Calculated properties

[r²SCAN-D4/SMD//B3LYP-D4] aqueous-phase scission of the Si-O linkage by F⁻ in the Si(CH3)2F-OSiH3 cluster representing a low-κ organosilicate dielectric, associative pathway, 3 additional explicit waters, etchant concentration 1 mol/L (remark: this method missed its lab check): Gibbs energy of activation at 25 °C taken as the largest increase from the reactants or any preceding minimum = 64.9 kJ mol⁻¹, decadic logarithm of the Eyring–Polanyi rate per bond in s⁻¹ at 25 °C with etchant at 1 mol dm⁻³ = 1.4
[PBE0-D3(BJ)/SMD//B3LYP-D4] attack of HF(aq) that breaks the Si–N bond of Si(OH)2F-NHSiH3 (a cluster representing silicon nitride), associative pathway, 3 additional explicit waters, etchant concentration 1 mol/L (remark: this method missed its lab check; ωB97M-V's Si-N barriers are far below those from measured etch rates): Gibbs energy of activation at 25 °C taken as the largest increase from the reactants or any preceding minimum = 41.6 kJ mol⁻¹, decadic logarithm of the Eyring–Polanyi rate per bond in s⁻¹ at 25 °C with etchant at 1 mol dm⁻³ = 5.5
[ωB97M-V/SMD//B3LYP-D4] HF2⁻-mediated Si–O bond scission in the SiO2 model cluster SiF3-OSi(OH)F2 in water, plus 3 explicit H2O, etchant conc. 1 M, proceeding associatively on a path other than the lowest found (remark: this method missed its lab check; rough, as a constrained structure stands in for a saddle): Gibbs energy of activation at 25 °C taken as the largest increase from the reactants or any preceding minimum = 31.9 kJ mol⁻¹
[ωB97M-V/C-PCM//B3LYP-D4] reaction of H2SO4 with MoO2(OH)–OMoO2OH (model compound for MoO3) that cleaves the Mo–O linkage in aqueous solution, 3 extra explicit H2O, [preassociated etchant] = 1 M, via initial coordination of the entering group to the metal (remark: this method missed its lab check; rough, as its top isn't a saddle; the metal has fewer neighbors than in many solids, so may react far more easily than its film; the metal may hold too few waters; ωB97M-V's barriers on metals are below measured ones; forms with a further bridge, which can be much lower, were left out): Gibbs energy of activation at 25 °C taken as the largest increase from the reactants or any preceding minimum = 73.0 kJ mol⁻¹, base-10 logarithm of the per-bond Eyring rate in s⁻¹ at 25 °C and a pre-associated etchant concentration of 1 mol L⁻¹ = 0.0
[ωB97M-V/SMD//B3LYP-D4] reaction of NH3 with Si(OH)2F–OSiH3 (model compound for SiO2) that cleaves the Si–O linkage in aqueous solution, associative pathway, 3 additional explicit waters, etchant concentration 1 mol/L (remark: this method missed its lab check): Gibbs energy of activation at 25 °C taken as the largest increase from the reactants or any preceding minimum = 92.6 kJ mol⁻¹, decadic logarithm of the Eyring–Polanyi rate per bond in s⁻¹ at 25 °C with etchant at 1 mol dm⁻³ = -3.4, log k2 (Eyring, per bond, k2 in M⁻¹ s⁻¹, 25 °C, infinite dilution) = -3.4
[ωB97M-V/SMD//B3LYP-D4] reaction of H2SO4 with Zr(OH)3–OZr(OH)3 (model compound for ZrO2) that cleaves the Zr–O linkage in aqueous solution, 3 extra explicit H2O, [preassociated etchant] = 1 M, via initial coordination of the entering group to the metal (remark: this method missed its lab check; the metal has fewer neighbors than in many solids, so may react far more easily than its film; the metal may hold too few waters; ωB97M-V's barriers on metals are below measured ones; forms with a further bridge, which can be much lower, were left out): Gibbs energy of activation at 25 °C taken as the largest increase from the reactants or any preceding minimum = 51.0 kJ mol⁻¹, base-10 logarithm of the per-bond Eyring rate in s⁻¹ at 25 °C and a pre-associated etchant concentration of 1 mol L⁻¹ = 3.9
[LC-ωPBE-D3(BJ)/SMD//B3LYP-D4] oxidation of the Ge-H bond in the SiGe cluster model GeH(SiH3)F-H by aqueous peracetic acid, extra explicit H2O: 3, etchant: 1 M, path: alternative to the lowest found, mechanism: one-step oxidation (remark: this method missed its lab check; ωB97M-V's barriers for Ge and SiGe are far above those from measured etch rates): Gibbs energy of activation at 25 °C taken as the largest increase from the reactants or any preceding minimum = 153.8 kJ mol⁻¹
[r²SCAN-D4/SMD//B3LYP-D4] Si-Si bond-breaking attack of OH⁻(aq) on the SiH2F-SiH3 cluster model of silicon, plus 3 explicit H2O, etchant conc. 1 M, proceeding associatively on a path other than the lowest found (remark: this method missed its lab check; rough, as a constrained structure stands in for a saddle): Gibbs energy of activation at 25 °C taken as the largest increase from the reactants or any preceding minimum = 35.1 kJ mol⁻¹
[r²SCAN-D4/SMD//B3LYP-D4] hydrolytic cleavage of the Si–H bond in Si(OH)3-H in liquid water, 3 additional explicit water molecules, pure water, associative mechanism (remark: this method missed its lab check): Gibbs energy of activation at 25 °C taken as the largest increase from the reactants or any preceding minimum = 80.7 kJ mol⁻¹, log10 of the per-bond transition state theory rate in s⁻¹ at 25 °C in pure H2O = -1.3
[LC-ωPBE-D3(BJ)/SMD//B3LYP-D4] aqueous cleavage of the Si-C bond of Si(OH)3-CH=CH2 (a cluster model of a low-k film, as made or after a plasma) by water, microsolvated by 3 additional waters, in pure water, direct adduct-free channel (remark: this method missed its lab check; a lower path may exist): Gibbs energy of activation at 25 °C taken as the largest increase from the reactants or any preceding minimum = 166.9 kJ mol⁻¹, log10 of the per-bond transition state theory rate in s⁻¹ at 25 °C in pure H2O = -16.4
[PBE0-D3(BJ)/SMD//B3LYP-D4] the aqueous cleavage of the Ga-As bond of Ga(OH)2(H2O)-AsH2 (a cluster model of GaAs) by acetic acid, 3 further explicit waters, etchant at 1 mol/L, a path on which the metal first binds the new group (remark: this method missed its lab check; a lower path may exist; the metal has fewer neighbors than in many solids, so may react far more easily than its film; the metal may hold too few waters; ωB97M-V's barriers on metals are below measured ones): Gibbs energy of activation at 25 °C taken as the largest increase from the reactants or any preceding minimum = 85.9 kJ mol⁻¹, decadic logarithm of the Eyring–Polanyi rate per bond in s⁻¹ at 25 °C with etchant at 1 mol dm⁻³ = -2.2
[PBE0-D3(BJ)/SMD//B3LYP-D4] Si–N bond cleavage by OH⁻ at Si(OH)2-NH in the Si(OH)2NH(SiH2NH)3 ring (silicon nitride cluster model) in aqueous solution, associative pathway, 3 additional explicit waters, etchant concentration 1 mol/L (remark: this method missed its lab check; ωB97M-V's Si-N barriers are far below those from measured etch rates): Gibbs energy of activation at 25 °C taken as the largest increase from the reactants or any preceding minimum = 72.8 kJ mol⁻¹, decadic logarithm of the Eyring–Polanyi rate per bond in s⁻¹ at 25 °C with etchant at 1 mol dm⁻³ = 0.0
[LC-ωPBE-D3(BJ)/SMD//B3LYP-D4] the aqueous cleavage of the Si-Cl bond of Si(OSiH3)3-Cl (a cluster model of SiO2 with leftover Cl) by OH⁻, 3 further explicit waters, etchant at 1 mol/L, direct path with no adduct (remark: this method missed its lab check): Gibbs energy of activation at 25 °C taken as the largest increase from the reactants or any preceding minimum = 52.7 kJ mol⁻¹, decadic logarithm of the Eyring–Polanyi rate per bond in s⁻¹ at 25 °C with etchant at 1 mol dm⁻³ = 3.6
[LC-ωPBE-D3(BJ)/SMD//B3LYP-D4] the aqueous cleavage of the Si-C bond of Si(CH2SiH3)(OH)2-CH2SiH3 (a cluster model of SiC or SiCO) by HF, 3 further explicit waters, etchant at 1 mol/L, an alternative to the lowest path found, direct path with no adduct (remark: this method missed its lab check; rough, as a constrained structure stands in for a saddle): Gibbs energy of activation at 25 °C taken as the largest increase from the reactants or any preceding minimum = 171.5 kJ mol⁻¹
[ωB97M-V/C-PCM//B3LYP-D4] reaction of H3PO4 with Si(CH2SiH3)(OH)2–NHSiH3 (model compound for SiCN) that cleaves the Si–N linkage in aqueous solution, associative pathway, 3 additional explicit waters, etchant concentration 1 mol/L (remark: this method missed its lab check; ωB97M-V's Si-N barriers are far below those from measured etch rates): Gibbs energy of activation at 25 °C taken as the largest increase from the reactants or any preceding minimum = 42.9 kJ mol⁻¹, decadic logarithm of the Eyring–Polanyi rate per bond in s⁻¹ at 25 °C with etchant at 1 mol dm⁻³ = 5.3
[LC-ωPBE-D3(BJ)/SMD//B3LYP-D4] oxidation by aqueous H2O2 of the Si–Si bond in silicon modeled as a Si(OH)3–SiH3 cluster, 1 M etchant, +4 explicit H2O, multi-step oxidation (remark: this method missed its lab check): Gibbs energy of activation at 25 °C taken as the largest increase from the reactants or any preceding minimum = 113.7 kJ mol⁻¹, decadic logarithm of the Eyring–Polanyi rate per bond in s⁻¹ at 25 °C with etchant at 1 mol dm⁻³ = -7.1